Task: estimate the PBEsol ΔSCF on r²SCAN+rVV10 geometries result for a C atom (in C4H10AlO; bonded to 3 H and Al) of reacted AlMe2(OiPr) (split into C4H10AlO (on Cu and O) and CH3 (on O)) on bare Cu2O(111) surface (areal coverage of 0.81 per square nanometer) (remark: not checked against measurements; another termination may be more stable; the surface is metastable, as it has a lower form; includes a rearrangement of the slab; other products may be lower).
Answer: chemical shift of the carbon 1s binding energy relative to carbon bound to 3 H and Al in dimethylaluminium isopropoxide vapour -1.09 eV

Task: estimate the HSE06 ΔSCF on r²SCAN+rVV10 geometries result for a C atom (in a molecule with no bond to the surface; bonded to 3 H and N; one of 2 alike) of intact adsorbed HNMe2 on (OH + H)/Si(100)-(2×1) (one pair per dimer, all OH on one side of the row) (areal coverage of 0.85 per square nanometer) (remark: not checked against measurements; the surface is metastable, as it has a lower form).
Answer: C 1s CLS referenced to C bonded to 3 H and N in free HNMe2 molecule -0.96 eV

Q: What does r²SCAN ΔSCF on r²SCAN+rVV10 geometries give for a C atom (in C6H6N; bonded to H and 2 C, and to Co of the surface; one of 2 alike) of the adsorbed product of the step aniline → NHPh* + H* (aniline dissociates at a bond to H) on bare Co(0001) (coverage 1.19 per nm²) (remark: not checked against measurements; the product may have lower forms)?
A: The core-level C 1s binding-energy shift (relative to C bonded to H and 2 C in gaseous aniline, C-C 1.39 to 1.40 Å, after adding the adsorbate-free surface's work function) is -0.54 eV, the initial-state part of the C 1s shift (relative to C bonded to H and 2 C in gaseous aniline, C-C 1.39 to 1.40 Å, after adding the adsorbate-free surface's work function) is 2.29 eV and the final-state (screening) part of the C 1s shift (relative to C bonded to H and 2 C in gaseous aniline, C-C 1.39 to 1.40 Å, after adding the adsorbate-free surface's work function) is -2.83 eV.

Task: estimate the PBEsol ΔSCF on r²SCAN+rVV10 geometries result for a C atom (bonded to 3 H and C) of adsorbed Pt(MeCp)Me3 (with a ligand detached from its metal) on bare AlN(10-10) surface (areal coverage of 1.08 per square nanometer) (remark: not checked against measurements; partly dissociated, with a bond stretched by over 18%).
Answer: core-level C 1s binding-energy shift (relative to C bonded to 3 H and C in gaseous Pt(MeCp)Me3) -0.75 eV

Task: estimate the PBEsol ΔSCF on r²SCAN+rVV10 geometries result for a C atom (bonded to 3 H and C; one of 2 alike) of intact adsorbed Ru(EtCp)2 on pristine (-111) facet of m-HfO2 (areal coverage of 0.76 per square nanometer) (remark: not checked against measurements).
Answer: core-level C 1s binding-energy shift (relative to C bonded to 3 H and C in gaseous Ru(EtCp)2) -0.01 eV

Q: What does r²SCAN ΔSCF on HSE06 geometries give for a C atom (bonded to 4 Si at 1.86 to 1.93 Å; 3.7 Å from the defect's centre; 3.8 Å into the 4H-SiC from the interface) at interstitial H (charge -1; 6.8 Å into the 4H-SiC from the interface) in a stack of nitrided 4H-SiC(11-20)/SiO2 stack (remark: atoms' shifts narrowly missed their lab check; one small model of the interface)?
A: The ΔBE(C 1s) vs. the interior average of defect-free 4H-SiC is -0.59 eV.

Task: estimate the HSE06 ΔSCF on r²SCAN+rVV10 geometries result for a C atom (in a molecule with no bond to the surface; bonded to 2 H and 2 C) of intact adsorbed (2,4-dimethylpentadienyl)(ethylcyclopentadienyl)ruthenium on am-Al2O3 with a surface OH concentration of 7.2 per nm² (areal coverage of 0.90 per square nanometer) (remark: not checked against measurements; one small patch, and a learned potential made the glass; the surface is metastable, as it has a lower form).
Answer: core-level C 1s binding-energy shift (relative to C bonded to 2 H and 2 C in gaseous Ru(EtCp)(dmpd)) -0.53 eV

Task: estimate the PBEsol ΔSCF on r²SCAN+rVV10 geometries result for a C atom (in C5H7O2; bonded to 3 H and C; one of 2 alike) of reacted acetylacetone (enol) (split into C5H7O2 (on C) and H (on C)) on diamond(100)-2×1, clean, symmetric-dimer model (areal coverage of 0.99 per square nanometer) (remark: not checked against measurements; other products may be lower).
Answer: C 1s binding energy shift referenced to gas-phase 2,4-pentanedione (C bonded to 3 H and C), mean over 2 such atoms -0.95 eV

Q: What does HSE06 ΔSCF on r²SCAN+rVV10 geometries give for a C atom (in C6H14N; bonded to H, N and 2 C; one of 2 alike) of the adsorbed product of the step SiH3(NiPr2) → SiH3* + NiPr2* on adsorbate-free Ge(100) with buckled Ge-Ge dimers in a p(2×2) arrangement (areal coverage of 0.78 per square nanometer) (remark: not checked against measurements; the product may have lower forms)?
A: The core-level C 1s binding-energy shift (relative to C bonded to H, N and 2 C in gaseous SiH3(NiPr2)) is -1.08 eV.

Q: What does RPBE ΔSCF on r²SCAN+rVV10 geometries give for a C atom (bonded to 3 H and C; C-C 1.52 Å) of intact adsorbed Hf(OEt)4 on adsorbate-free Mo(110) (areal coverage of 0.65 per square nanometer) (remark: not checked against measurements; a charge-transfer final state, so the main line may lie higher)?
A: The core-level C 1s binding-energy shift (relative to C bonded to 3 H and C in gaseous Hf(OEt)4, 1.52 Å from its heavy neighbour, after adding the adsorbate-free surface's work function) is -1.01 eV.

Q: What does r²SCAN ΔSCF on r²SCAN+rVV10 geometries give for a C atom (in C5H7NiO2; bonded to H and 2 C) of the adsorbed product of the step O-H* + Ni(acac)2 → O-Ni(acac)* + Hacac on (101) surface of α-cristobalite SiO2 with a single-silanol density of 4.9 nm⁻² (areal coverage of 0.61 per square nanometer) (remark: not checked against measurements; the product may have lower forms)?
A: The core-level C 1s binding-energy shift (relative to C bonded to H and 2 C in gaseous Ni(acac)2) is 0.56 eV, the initial-state part of the C 1s shift (relative to C bonded to H and 2 C in gaseous Ni(acac)2) is 0.94 eV and the final-state (screening) part of the C 1s shift (relative to C bonded to H and 2 C in gaseous Ni(acac)2) is -0.38 eV.

Q: What does RPBE ΔSCF on r²SCAN+rVV10 geometries give for a C atom (bonded to H, 2 C and Ru; one of 4 alike) of intact adsorbed RuCp2 on adsorbate-free W(110) (areal coverage of 0.88 per square nanometer) (remark: not checked against measurements; partly dissociated, with a bond stretched by over 18%)?
A: The C 1s CLS (reference: C bonded to H, 2 C and Ru in RuCp2 gas, adsorbate-free surface WF added) is -0.86 eV.

Q: What does HSE06 ΔSCF on r²SCAN+rVV10 geometries give for a C atom (in a molecule with no bond to the surface; bonded to H, 2 C and Ru; one of 8 alike) of intact adsorbed Ru(EtCp)2 on bare MgO(100) (coverage 0.71 per nm²) (remark: not checked against measurements)?
A: The core-level C 1s binding-energy shift (relative to C bonded to H, 2 C and Ru in gaseous Ru(EtCp)2, a mean over 8 such atoms) is -0.64 eV.

Q: What does r²SCAN ΔSCF on r²SCAN+rVV10 geometries give for a C atom (bonded to 3 H and C; one of 3 alike) of intact adsorbed dicobalt hexacarbonyl tert-butylacetylene on adsorbate-free Ru(0001) (areal coverage of 0.63 per square nanometer) (remark: not checked against measurements; partly dissociated, with a bond stretched by over 18%; a charge-transfer final state, so the main line may lie higher)?
A: The core-level C 1s binding-energy shift (relative to C bonded to 3 H and C in gaseous CCTBA, after adding the adsorbate-free surface's work function) is -1.50 eV and the final-state (screening) part of the C 1s shift (relative to C bonded to 3 H and C in gaseous CCTBA, after adding the adsorbate-free surface's work function) is -1.55 eV.

Q: What does r²SCAN ΔSCF on r²SCAN+rVV10 geometries give for a C atom (in C2H5Zn; bonded to 2 H, C and Zn) of reacted ZnEt2 (split into C2H5Zn (on Ge) and C2H5 (on Si)) on uncovered (100) face of Si0.5Ge0.5, reconstructed into asymmetric dimers with primitive (2×2) periodicity (areal coverage of 0.82 per square nanometer) (remark: not checked against measurements; one random arrangement of the alloy; other products may be lower)?
A: The C 1s chemical shift relative to C bonded to 2 H, C and Zn in gas-phase Zn(C2H5)2 is -0.67 eV, the initial-state component of the C 1s BE shift referenced to C with 2 H, C and Zn neighbors in gaseous Zn(C2H5)2 is 1.02 eV and the final-state (screening) part of the C 1s shift (relative to C bonded to 2 H, C and Zn in gaseous ZnEt2) is -1.69 eV.

Task: estimate the r²SCAN ΔSCF on r²SCAN+rVV10 geometries result for a C atom (in C8H13Pt; bonded to H and 2 C, and to 3 Ta of the surface) of reacted Pt(MeCp)Me3 (split into C8H13Pt (on Ta) and CH3 (on Ta)) on adsorbate-free Ta(110) (areal coverage of 0.81 per square nanometer) (remark: not checked against measurements; other products may be lower).
Answer: core-level C 1s binding-energy shift (relative to C bonded to H, 2 C and Pt in gaseous Pt(MeCp)Me3, a mean over 2 such atoms, after adding the adsorbate-free surface's work function) -1.20 eV, initial-state part of the C 1s shift (relative to C bonded to H, 2 C and Pt in gaseous Pt(MeCp)Me3, a mean over 2 such atoms, after adding the adsorbate-free surface's work function) 1.33 eV and final-state (screening) part of the C 1s shift (relative to C bonded to H, 2 C and Pt in gaseous Pt(MeCp)Me3, a mean over 2 such atoms, after adding the adsorbate-free surface's work function) -2.53 eV

Task: estimate the PBEsol ΔSCF on r²SCAN geometries result for Al at the Si position next to a C-on-Si antisite in 4H-SiC (4H polytype, charge -1, on the Si site with 4 C at 1.88 to 1.89 Å, atom: C with 4 C at 1.63 to 1.69 Å, part of the defect) (remark: such values missed their lab check).
Answer: C 1s BE shift referenced to the mean over C sites in the pristine host 2.80 eV

Task: estimate the PBEsol ΔSCF on r²SCAN+rVV10 geometries result for a C atom (in C2H5; bonded to 2 H and C, and to Zr of the surface; C-C 1.53 Å, C-surface Zr 2.39 Å) of the adsorbed product of the step ZnEt* → Zn* + Et* (earlier: ZnEt2 dissociates at its bond to Et) on pristine (-111) facet of m-ZrO2 (areal coverage of 0.75 per square nanometer) (remark: not checked against measurements; the product may have lower forms).
Answer: carbon 1s binding-energy shift relative to gas-phase Zn(C2H5)2 C bonded to 3 H and C -2.15 eV

Q: What does HSE06 ΔSCF on r²SCAN+rVV10 geometries give for a C atom (bonded to 3 H and N; one of 2 alike) of intact adsorbed SiMe3(NMe2) on bare In0.5Ga0.5As(110) surface (areal coverage of 0.69 per square nanometer) (remark: not checked against measurements; the alloy is an ordered stand-in)?
A: The C 1s core-level shift (CLS) from the C site with 3 H and one N as nearest neighbors in an isolated DMATMS molecule is -0.62 eV.

Q: What does r²SCAN ΔSCF on r²SCAN+rVV10 geometries give for a C atom (bonded to 2 N, and to Ti of the surface) of intact adsorbed 1,3-dimethylimidazol-2-ylidene on surface-hydroxylated anatase TiO2(001) (4.7 OH_t/nm²) (areal coverage of 0.78 per square nanometer) (remark: not checked against measurements; the real surface's full reconstruction is left out; at best metastable, as a reacted form is lower)?
A: The C 1s BE shift referenced to C bonded to 2 N in the free 1,3-dimethylimidazol-2-ylidene molecule is 0.98 eV, the initial-state part of the C 1s shift (relative to C bonded to 2 N in gaseous IMe) is 2.49 eV and the final-state (screening) part of the C 1s shift (relative to C bonded to 2 N in gaseous IMe) is -1.51 eV.

Q: What does r²SCAN ΔSCF on r²SCAN+rVV10 geometries give for a C atom (in C5H7O2; bonded to 3 H and C; one of 2 alike) of reacted acetylacetone (enol) (split into C5H7O2 (on In) and H (on O)) on surface-hydroxylated bixbyite-structured In2O3(111) bearing 3.4 bridge-bonded OH per nm² (areal coverage of 0.56 per square nanometer) (remark: not checked against measurements; other products may be lower)?
A: The C 1s binding energy shift referenced to gas-phase 2,4-pentanedione (C bonded to 3 H and C), mean over 2 such atoms is -1.65 eV, the initial-state part of the C 1s shift (relative to C bonded to 3 H and C in gaseous Hacac, a mean over 2 such atoms) is -0.49 eV and the final-state (screening) part of the C 1s shift (relative to C bonded to 3 H and C in gaseous Hacac, a mean over 2 such atoms) is -1.16 eV.

Task: estimate the r²SCAN ΔSCF on r²SCAN+rVV10 geometries result for a C atom (in C4H12N, which has no bond to the surface; bonded to 2 H and 2 C; one of 2 alike) of reacted BuNH2 (turned into C4H12N (with H from the slab, with no bond to the surface)) on TiN(111), with a full layer of O in the places of the next N, and H on one O in three (coverage 1.08 per nm²) (remark: not checked against measurements; an idealized termination; other products may be lower; the hole is probably overscreened in this small cell; a charge-transfer final state, so the main line may lie higher).
Answer: core-level C 1s binding-energy shift (relative to C bonded to 2 H and 2 C in gaseous BuNH2, a mean over 2 such atoms, after adding the adsorbate-free surface's work function) -0.36 eV and final-state (screening) part of the C 1s shift (relative to C bonded to 2 H and 2 C in gaseous BuNH2, a mean over 2 such atoms, after adding the adsorbate-free surface's work function) -1.35 eV

Task: estimate the r²SCAN ΔSCF on r²SCAN+rVV10 geometries result for a C atom (in CO; bonded to O, and to N and Si of the surface) of reacted CO (turned into CH2NO (with NH2 from the slab, on Si)) on amorphous Si2N2O with surface densities of 1.7 NH2, 3.4 OH and 3.4 NH per nm² (areal coverage of 0.85 per square nanometer) (remark: not checked against measurements; one small patch, and a learned potential made the glass; the surface is metastable, as it has a lower form; other products may be lower; less sure, as electrons probably drifted into a level that the hole pulls down).
Answer: ΔBE(C 1s) vs. C bonded to O in CO(g) -4.03 eV and C 1s core-level shift minus its initial-state part, relative to C bonded to O in gas-phase CO -3.47 eV

Q: What does HSE06 ΔSCF on r²SCAN+rVV10 geometries give for a C atom (in C2H6AlO; bonded to 2 H, C and Al) of the adsorbed product of the step O-AlEt2* + H2O → O-AlEt(OH)* + C2H6 (earlier: AlEt3 monomer binds at O-H and loses Et as C2H6) on hydroxylated (0001) slab of hexagonal La2O3 (OH coverage: 10.0 nm⁻²) (areal coverage of 0.83 per square nanometer) (remark: not checked against measurements; one of several forms of this termination; the surface is metastable, as it has a lower form; the product may have lower forms; a little less sure, as it converged slowly)?
A: The core-level shift (CLS) of C 1s relative to carbon bonded to 2 H, one C and one Al in the free AlEt3 molecule is -1.49 eV.